Cu2HgSiTe3S in Cm, No. 8, temperature: 300, mass of: S, mass: 127.6 by Boltzmann equation in r2SCAN, with S's mass set to 127.6 => Tr(κ_ph)/3 at T = 300 K from the phonon Boltzmann equation at the r2SCAN level, with one atomic species assigned a different mass 0.93 W/(m K), largest principal value of the r2SCAN BTE lattice thermal conductivity tensor at 300 K with the mass of one element artificially altered 1.04 W/(m K), r2SCAN BTE phonon thermal conductivity κ_ph in the direction of poorest heat conduction at 300 K, with one element assigned a different mass 0.75 W/(m K), ratio of maximum to minimum directional lattice thermal conductivity at 300 K from the Boltzmann transport equation with r2SCAN and an altered atomic mass for one element 1.40, mean phonon thermal conductivity of the isotopically pure crystal at 300 K from the Boltzmann transport equation in r2SCAN, with the mass of one element altered 0.95 W/(m K), mean relative phonon linewidth at 300 K (BTE, r2SCAN, one element's mass changed) 4.11 %
CdZn7O8 in P3m1, temperature: 300, mass of: Cd, mass: 24.3 by Boltzmann equation in r2SCAN, with Cd's mass set to 24.3 => Tr(κ_ph)/3 at T = 300 K from the phonon Boltzmann equation at the r2SCAN level, with one atomic species assigned a different mass 20.49 W/(m K), largest principal value of the r2SCAN BTE lattice thermal conductivity tensor at 300 K with the mass of one element artificially altered 22.36 W/(m K), r2SCAN BTE phonon thermal conductivity κ_ph in the direction of poorest heat conduction at 300 K, with one element assigned a different mass 19.55 W/(m K), ratio of maximum to minimum directional lattice thermal conductivity at 300 K from the Boltzmann transport equation with r2SCAN and an altered atomic mass for one element 1.14, mean phonon thermal conductivity of the isotopically pure crystal at 300 K from the Boltzmann transport equation in r2SCAN, with the mass of one element altered 21.94 W/(m K), mean relative phonon linewidth at 300 K (BTE, r2SCAN, one element's mass changed) 1.04 %
Hg2BeTe3 in Cmc21, temperature: 300, mass of: Hg, mass: 65.4 by Boltzmann equation in r2SCAN, with Hg's mass set to 65.4 => Tr(κ_ph)/3 at T = 300 K from the phonon Boltzmann equation at the r2SCAN level, with one atomic species assigned a different mass 1.46 W/(m K), largest principal value of the r2SCAN BTE lattice thermal conductivity tensor at 300 K with the mass of one element artificially altered 1.60 W/(m K), r2SCAN BTE phonon thermal conductivity κ_ph in the direction of poorest heat conduction at 300 K, with one element assigned a different mass 1.32 W/(m K), ratio of maximum to minimum directional lattice thermal conductivity at 300 K from the Boltzmann transport equation with r2SCAN and an altered atomic mass for one element 1.21, mean phonon thermal conductivity of the isotopically pure crystal at 300 K from the Boltzmann transport equation in r2SCAN, with the mass of one element altered 1.46 W/(m K), mean relative phonon linewidth at 300 K (BTE, r2SCAN, one element's mass changed) 3.40 %
Mg4Se3S in Pmm2, No. 25, temperature: 300, mass of: Se, mass: 127.6 by Boltzmann equation in r2SCAN+rVV10, with Se's mass set to 127.6 => Tr(κ_ph)/3 at T = 300 K from the phonon Boltzmann equation at the r2SCAN level, with one atomic species assigned a different mass 11.76 W/(m K), largest principal value of the r2SCAN BTE lattice thermal conductivity tensor at 300 K with the mass of one element artificially altered 14.44 W/(m K), r2SCAN BTE phonon thermal conductivity κ_ph in the direction of poorest heat conduction at 300 K, with one element assigned a different mass 10.16 W/(m K), ratio of maximum to minimum directional lattice thermal conductivity at 300 K from the Boltzmann transport equation with r2SCAN and an altered atomic mass for one element 1.42, mean phonon thermal conductivity of the isotopically pure crystal at 300 K from the Boltzmann transport equation in r2SCAN, with the mass of one element altered 12.77 W/(m K), mean relative phonon linewidth at 300 K (BTE, r2SCAN, one element's mass changed) 0.69 %
Mg2TaN3 in Cmc21, No. 36, temperature: 300, mass of: Ta, mass: 24.3 by Boltzmann equation in r2SCAN+rVV10, with Ta's mass set to 24.3 => Tr(κ_ph)/3 at T = 300 K from the phonon Boltzmann equation at the r2SCAN level, with one atomic species assigned a different mass 50.55 W/(m K), largest principal value of the r2SCAN BTE lattice thermal conductivity tensor at 300 K with the mass of one element artificially altered 58.90 W/(m K), r2SCAN BTE phonon thermal conductivity κ_ph in the direction of poorest heat conduction at 300 K, with one element assigned a different mass 44.27 W/(m K), ratio of maximum to minimum directional lattice thermal conductivity at 300 K from the Boltzmann transport equation with r2SCAN and an altered atomic mass for one element 1.33, mean phonon thermal conductivity of the isotopically pure crystal at 300 K from the Boltzmann transport equation in r2SCAN, with the mass of one element altered 53.90 W/(m K), mean relative phonon linewidth at 300 K (BTE, r2SCAN, one element's mass changed) 0.55 %
CaRuO4 in P2/c, No. 13, temperature: 300, grain: 50, mass of: Ca, mass: 24.3 by Boltzmann equation in r2SCAN, with Ca's mass set to 24.3 (remark: without scattering by spins) => Tr(κ_ph)/3 at T = 300 K from the phonon Boltzmann equation at the r2SCAN level, with one atomic species assigned a different mass 4.06 W/(m K), largest principal value of the r2SCAN BTE lattice thermal conductivity tensor at 300 K with the mass of one element artificially altered 4.97 W/(m K), r2SCAN BTE phonon thermal conductivity κ_ph in the direction of poorest heat conduction at 300 K, with one element assigned a different mass 3.19 W/(m K), ratio of maximum to minimum directional lattice thermal conductivity at 300 K from the Boltzmann transport equation with r2SCAN and an altered atomic mass for one element 1.56, mean phonon thermal conductivity of the isotopically pure crystal at 300 K from the Boltzmann transport equation in r2SCAN, with the mass of one element altered 4.09 W/(m K), lattice thermal conductivity along the a axis at 300 K from the Boltzmann transport equation in r2SCAN with the atomic mass of one element changed 4.06 W/(m K)
lithium orthogermanate in Cmcm, No. 63, temperature: 300, mass of: Li, mass: 23.0 by Boltzmann equation in r2SCAN, with Li's mass set to 23 => Tr(κ_ph)/3 at T = 300 K from the phonon Boltzmann equation at the r2SCAN level, with one atomic species assigned a different mass 7.25 W/(m K), largest principal value of the r2SCAN BTE lattice thermal conductivity tensor at 300 K with the mass of one element artificially altered 8.55 W/(m K), r2SCAN BTE phonon thermal conductivity κ_ph in the direction of poorest heat conduction at 300 K, with one element assigned a different mass 6.40 W/(m K), ratio of maximum to minimum directional lattice thermal conductivity at 300 K from the Boltzmann transport equation with r2SCAN and an altered atomic mass for one element 1.33, mean phonon thermal conductivity of the isotopically pure crystal at 300 K from the Boltzmann transport equation in r2SCAN, with the mass of one element altered 7.38 W/(m K), mean relative phonon linewidth at 300 K (BTE, r2SCAN, one element's mass changed) 2.70 %
Cu2ZrTe2Se in C2/m, No. 12, temperature: 300, mass of: Te, mass: 32.0 by Boltzmann equation in r2SCAN, with Te's mass set to 32 => Tr(κ_ph)/3 at T = 300 K from the phonon Boltzmann equation at the r2SCAN level, with one atomic species assigned a different mass 3.13 W/(m K), largest principal value of the r2SCAN BTE lattice thermal conductivity tensor at 300 K with the mass of one element artificially altered 4.99 W/(m K), r2SCAN BTE phonon thermal conductivity κ_ph in the direction of poorest heat conduction at 300 K, with one element assigned a different mass 1.64 W/(m K), ratio of maximum to minimum directional lattice thermal conductivity at 300 K from the Boltzmann transport equation with r2SCAN and an altered atomic mass for one element 3.04, mean phonon thermal conductivity of the isotopically pure crystal at 300 K from the Boltzmann transport equation in r2SCAN, with the mass of one element altered 3.16 W/(m K), mean relative phonon linewidth at 300 K (BTE, r2SCAN, one element's mass changed) 2.25 %